Ga solute in tantalum heminitride (P3̄1m) (chemical potentials bounded by the elemental phases or spontaneous vacancy formation, competing compounds not considered) was studied in optB86b-vdW on r²SCAN geometries (remark: the same calculation in r2SCAN missed its lab check), where its Ta-rich equilibrium activation enthalpy of diffusion via V_Ta, with its most stable site as the zero of energy equals 5.82 eV and its activation energy for Ta-vacancy-mediated diffusion at equilibrium under N-rich conditions, referenced to the most stable site equals 4.28 eV. Within DFT-r2SCAN, Mg solute in ditantalum carbide (P3̄m1) (chemical potentials bounded by the elemental phases or spontaneous vacancy formation, competing compounds not considered) (remark: this method missed its lab check) is found to have a Ta-rich equilibrium activation enthalpy of diffusion via V_Ta, with its most stable site as the zero of energy of 8.47 eV and an activation energy for Ta-vacancy-mediated diffusion at equilibrium under C-rich conditions, referenced to the most stable site of 7.37 eV.